amorphous Sc2O3, one triplet O2 molecule, at one cell's bottleneck, in a ring of 4 Sc and 4 O atoms, centred 1.1 Å from the nearest atom of the undisturbed glass, closest contact O to Sc 2.21 Å / transition-state theory on r²SCAN+rVV10 (remark: not checked against measurements; a learned potential made the glass; bonds of the glass change; the search can miss sites where the gas takes an electron or reacts; for the intact gas, which may also react with the glass; the gas is partly an ion, which semilocal DFT favours; some of the gas's spin passes to the glass; one of the path's saddles is unconfirmed, so the barrier may be too low; a lower path may be missing; uncertain by an order of magnitude or more; a real film may be far more permeable) / log10(P in mol/m/s/Pa) for the given cell, dilute-gas regime, 25 °C: -69.1 / log10(P in mol/m/s/Pa) for the given cell, dilute-gas regime, 200 °C: -49.4 / log10(P in mol/m/s/Pa) for the given cell, dilute-gas regime, 400 °C: -39.4
TiSi2O6 with an amorphous structure, one N2 molecule, at one cell's bottleneck, in a ring of 3 Ti, 3 Si and 6 O atoms, centred 2.08 Å from the nearest atom of the undisturbed glass, closest contact N to O 2.59 Å / transition-state theory on r²SCAN+rVV10 (remark: not checked against measurements; a learned potential made the glass; uncertain by an order of magnitude or more; a real film may be far more permeable) / log10(P in mol/m/s/Pa) for the given cell, dilute-gas regime, 25 °C: -35.4 / log10(P in mol/m/s/Pa) for the given cell, dilute-gas regime, 200 °C: -28.0 / log10(P in mol/m/s/Pa) for the given cell, dilute-gas regime, 400 °C: -24.2 / log10(P in mol/m/s/Pa) for the given cell, dilute-gas regime, 900 °C: -20.2